Computed values

| Compound | Symmetry | System | lab value | Theory | Remark | Result |
|---|---|---|---|---|---|---|
| Be3PdTe4 | P-4m2, No. 115 | temperature: 300 | - | Boltzmann equation in r²SCAN+rVV10 | - | average lattice thermal conductivity at 300 K from the Boltzmann transport equation with r2SCAN 20.13 W/mK; lattice thermal conductivity along the least conductive direction at 300 K (dispersion-corrected r2SCAN) 6.31 W/mK; κ_lat anisotropy (most conductive over least conductive direction) at T = 300 K in r2SCAN with a dispersion correction 4.3; mean phonon Γ/ω (r2SCAN+vdW, 300 K) 0.3 %; fraction of the phonon thermal conductivity carried by interband tunneling at 300 K (r2SCAN BTE) 0.57 % |
| Rb8In27Sb19 | R3m, No. 160 | - | - | r²SCAN+rVV10 | - | E_f -0.33 eV/atom |
| francium hydride (FrH) | P6_3/mmc, No. 194 | - | - | DFT (r2SCAN) | - | E_f -0.15 eV/atom |
| Li2HgSiSe4 | Pmn2_1, No. 31 | - | - | r²SCAN+rVV10 | - | bulk modulus B0 38 GPa |
| Hg2TaNbO6 | P1 | - | - | r²SCAN with independent particles and HSE06's gap, where absorption reaches 1 per μm | by direct transitions alone, 0.41 eV above the indirect gap | threshold energy hν for an absorption coefficient of 1 per micron 4.17 eV |
| KSrNbWO6 | Pmmm, No. 47 | - | - | DFT (r2SCAN) | - | photon-energy span of the optically clear window above the lowest-lying plasmon mode 1.95 eV; photon-energy span of the hyperbolic band 0.00 eV; chroma C* 107; color coordinate L* 77; colour coordinate a* 11; b* color value (+ yellow, − blue) 106 |
| Pt7Ga | Fm-3m, No. 225 | - | - | DFT (r2SCAN) | - | shear modulus 58 GPa; E 163 GPa |
| ZrN | P63/mmc | - | ZrN (NaCl type, Fm-3m): resistivity = 13.6 μΩ cm (298 K) | DFT (r2SCAN) | - | bulk resistivity at room temperature 31.2 micro-ohm cm |
| LiDy2Rh(100) surface | Fm-3m, No. 225 | - | - | DFT (PBEsol) | - | work function φ 2.92 eV |
| Tl2Mg3Te4 | P-3m1 | - | - | r²SCAN+rVV10 | - | E_f -0.75 eV/atom |
| Lu4Sc4OsIr7 | P-43m, No. 215 | - | - | DFT (PBEsol) | - | calculated density 14.62 g cm⁻³; formation energy ΔEcp relative to the most competing phases 33 meV/atom; electronic density of states at the Fermi level N(EF) 0.21 per eV per atom |
| Cu3In7 | Im-3m | - | - | DFT (r2SCAN) | - | bulk modulus B0 65 GPa |